{"compound": "CaMg2S3", "space_group": "P-3m1", "system": "H_i", "method": "the study of a defect (r²SCAN+rVV10, against HSE06's band edges)", "defect formation energy at mid-gap under the most favorable growth conditions [eV]": 2.01}
{"compound": "Ru2IrP2", "space_group": "P-3m1", "method": "r²SCAN", "density ρ [g/cm3]": 10.96, "decomposition energy ΔEd (compound minus competing phases) [meV per atom]": -17, "cohesive energy per atom [eV per atom]": 5.87, "density of states at the Fermi level [per eV per atom]": 0.24}
{"compound": "(100) WSI surface", "space_group": "F-43m", "method": "HSE06, with the vacuum from r²SCAN+rVV10", "ionisation energy calculated with HSE06 [eV]": 5.13, "EA (HSE06, most stable surface) [eV]": 2.98}
{"compound": "(P, S)-codoped CdTe (10^17 and 10^17.5 cm⁻³, respectively) grown at 900 °C and an anion share of 0.1", "method": "VASP (PBEsol with hybrid band edges)", "remark": "in holes, at the solubility limit", "log10 doping limit (cm⁻³)": 18.16}
{"compound": "CsRb2BN2", "space_group": "P63/mmc", "method": "r²SCAN+rVV10", "net spin moment [μ_B/atom]": 0.0}
{"compound": "SrSnN2", "space_group": "I-42d", "method": "r²SCAN", "atomic volume [Å³ per atom]": 17}
{"compound": "Sc2ZrAl", "space_group": "I4/mmm", "method": "GGA-PBE", "ΔEf [eV per atom]": -0.2}
{"compound": "LiGdOSe", "space_group": "P4/nmm", "method": "r²SCAN", "density ρ [g/cm3]": 6.21, "decomposition energy ΔEd (compound minus competing phases) [meV per atom]": 9, "cohesive energy per atom [eV per atom]": 5.35}
{"compound": "RbNi4Sn5", "space_group": "P-6m2", "method": "GGA-PBE", "net spin moment [μ_B/atom]": 0.0}
{"compound": "KAcTe2", "space_group": "Fm-3m", "system": "(111) surface, another cut", "method": "r²SCAN+rVV10", "remark": "may be polar", "surface energy γ [J m-2]": 0.6}
{"compound": "(001) Ho2NiTe2 surface", "space_group": "P-4m2", "method": "learned potential, on a structure that it relaxed and DFT didn't", "MLIP adsorption energy of C (MLIP-relaxed structure, no DFT relaxation) [eV]": 3.46, "CH3 adsorption energy E_ads by machine-learned force field (MLFF-optimised geometry, not re-optimised with DFT) [eV]": -0.03, "MLIP adsorption energy of C relative to that of CH3 (MLIP-relaxed structure, no DFT relaxation) [eV]": 3.49}
{"compound": "CsBrF", "space_group": "I4/mmm", "method": "r²SCAN", "r2SCAN-calculated ε_inf": 2.76}
{"compound": "Ba3PdO", "space_group": "R-3c", "system": "(02-21) surface", "method": "r²SCAN+rVV10", "surface energy γ [J m-2]": 0.5}
{"compound": "Na3BaLaO4", "space_group": "P21/m", "method": "r²SCAN", "atomic volume [Å³ per atom]": 17}
{"compound": "Rb2NaPdF5", "space_group": "I4mm", "method": "r²SCAN", "atomic volume [Å³ per atom]": 18}
{"compound": "Cs2NbVO6", "space_group": "P21", "method": "r²SCAN", "atomic volume [Å³ per atom]": 19}
{"compound": "CH2-bridged dimer F-Si(O)-CH2-Si-F strained by +2%", "method": "VASP (PBE, half hole)", "ΔBE(Si 2p, right atom) [eV]": 1.27}
{"compound": "LaAlSi3O9", "space_group": "P-6c2", "method": "r²SCAN", "atomic volume [Å³ per atom]": 12}
{"compound": "CsCaPO4", "space_group": "P63", "method": "r²SCAN", "atomic volume [Å³ per atom]": 19}
{"compound": "NdRh2Ge2", "space_group": "I4/mmm", "method": "r²SCAN", "density ρ [g/cm3]": 9.10, "decomposition energy ΔEd (compound minus competing phases) [meV per atom]": -65, "density of states at the Fermi level [per eV per atom]": 0.54}
{"compound": "catangasite (Ca3Ga3TaSi2O14)", "method": "r²SCAN", "density ρ [g/cm3]": 4.63, "decomposition energy ΔEd (compound minus competing phases) [meV per atom]": 4, "cohesive energy per atom [eV per atom]": 6.03, "measured": "density 4.63 g/cm³ (langasite type, single crystal, 298 K)"}
{"compound": "KBaSrPt", "space_group": "P3m1", "method": "r²SCAN+rVV10", "net spin moment [μ_B/atom]": 0.0}
{"compound": "PbCl2", "space_group": "Fm-3m", "system": "ion: Cl, by: vacancy, directions: 3", "method": "r²SCAN+rVV10 (on a learned potential's structures, which DFT didn't relax again where its forces were small, with any size correction from that potential's own relaxations)", "activation barrier for chlorine vacancy migration in three dimensions [eV]": 0.20}
{"compound": "MgZn6Ge4TeO18", "space_group": "P3", "method": "GGA-PBEsol", "density ρ [g/cm3]": 6.12}